Simulation summary

We ran a mean-field microkinetic model on optB88-vdW//rev-vdW-DF2 (worse than guessing on published processes) on thermal ALD of RhSi on Si-terminated MnP-type RhSi(011) (axes b < a < c) from Rh(C2H4)2Cp, then SiCl4, then H2 (doses: 10 Pa for 2 s then 100 Pa for 10 s then 100 Pa for 10 s, with 5 s purges) (remark: this model missed its lab check; the model has no sink for the precursor's carbon, so any that stays limits growth; no growth of RhSi, with solid SiC favoured; that may be false, as this functional puts deposition too far uphill) and found that its net Rh loading per cycle at T = 200 °C is 0.00 atoms/nm² and its net Si loading per cycle at T = 200 °C is 0.00 atoms/nm².
When thermal atomic layer deposition of Rh on Rh(111) from RhH(PF₃)₄ and H₂, with RhH(PF₃)₄ dosed first (doses: 10 Pa for 2 s then 100 Pa for 10 s, with 5 s purges) is calculated with a mean-field microkinetic model on optB88-vdW//rev-vdW-DF2 (worse than guessing on published processes) (remark: this model missed its lab check; no growth of Rh, with solid Rh2P favoured; that may be false, as this functional puts deposition too far uphill; the precursor alone deposits more if its residues can form a compound), the net Rh loading per cycle at T = 300 °C is 0.11 atoms/nm² and the net Rh loading per cycle at T = 400 °C is 0.11 atoms/nm².